Computed values

compound & case & functional & remark & electronic energy of the fourth intermediate relative to the separated reactants (with the bond whole and a new group other than water on the metal after the oxidant has split) [kJ/mol] & electronic energy of the fifth transition state relative to the separated reactants (2 H transfers) [kJ/mol] & electronic energy of the fifth intermediate relative to the separated reactants (with the bond whole and a new group other than water on the metal after the oxidant has split) [kJ/mol] & electronic energy of the sixth transition state relative to the separated reactants (In-P breaks and H transfer) [kJ/mol] & electronic energy of the product complex relative to the separated reactants [kJ/mol] \\
\hline
aqueous In–P oxidation reaction between H$_2$O$_2$ and the In(OH)$_2$(H$_2$O)–PH$_2$ molecular cluster model of InP & with 2 extra water molecules treated explicitly, 1 mol L⁻¹ etchant, oxidation via a multistep mechanism & ωB97M-V/SMD//B3LYP-D4 & this method missed its lab check; includes the metal's uptake of water; the metal may hold too few waters & -378.3 & -343.2 & -383.1 & -338.4 & -491.8 \\